With HSE06, we obtain for C on O's site next to a vacancy of O in monoclinic ZrO2 (space group P21/c) (charge -1, spin 1/2, on the O site with 4 Zr at a mean 2.21 Å and the O site with 3 Zr at a mean 2.09 Å, about C1 symmetry, nucleus: Zr with 7 O at 2.06 to 2.28 Å, 3.39 Å from the atom with the most spin) (remark: not checked against measurements) an e²qQ/h (⁹¹Zr) of -24.7 MHz and a quadrupolar asymmetry parameter η$_{Q}$ of 0.17.